## ruthenium telluride RuTe2, (010) film, thickness of about 13 Å, with substitution of the outermost Te by Se
PBE results
electron affinity: 4.58 eV

## laurionite-type HPbOBr, (100) surface, thickness t = 10.9 Å
optB86b-vdW results
electron affinity: 3.90 eV

## cadmium indium selenide CdIn2Se4 [#121], (101) surface, thickness t = 10.6 Å
optB86b-vdW results
electron affinity: 4.93 eV

## magnesium zinc sulfide MgZn2S3 [#160], (11-20) surface, thickness t = 3.8 Å
HSEsol results
electron affinity: 2.85 eV

## FeOCl-type TiNBr, sheet, layer count 2
LDA results
electron affinity: 5.96 eV

## MgSiO3, (100) film, roughly 10 angstroms thick, using the ordered phase's crystallographic axes, outermost silicon atoms replaced by titanium
vdW-DF2 results
electron affinity: 4.00 eV

## beta-V2O5 [P21/m], sheet, 2 layers
PBE+D3(BJ) results
electron affinity: 7.17 eV
experiment: V2O5 (Pmmn): electron affinity 6.46 eV

## lithium aluminum bromide LiAlBr4 [#65], (100) surface, thickness t = 12.6 Å
PBEsol results
electron affinity: 5.63 eV

## Ge3H, sheet
r²SCAN+D3(BJ) results
electron affinity: 3.87 eV

## Cd2PCl [#156], (11-20) surface, thickness t = 4.3 Å
PBE results
electron affinity: 3.62 eV

## sodium niobium oxide NaNbO3, (10-11) film, thickness of about 9 Å, with substitution of the outermost O by S
r²SCAN+D3(BJ)-ATM results
electron affinity: 3.51 eV

## yttrium aluminum nitride YAl3N4 [#156], (11-20) surface, thickness t = 6.5 Å
PBE results
electron affinity: 2.39 eV

## ordered Cd0.5Zn0.5Se [#156], (11-20) surface, thickness t = 6.2 Å
HSE06@PBE results
electron affinity: 3.69 eV

## InSb3Se2Te4 [#6], sheet, layer count 2
PBEsol+D3(BJ) results
remark: doubtful
electron affinity: 4.55 eV

## NiPO3 [#12], sheet, layer count 2
PBE+U results
remark: not the ground state
electron affinity: 5.19 eV

## Al2CTe [#160], (11-20) surface, thickness t = 11.0 Å
HSE06@PBE results
electron affinity: 3.71 eV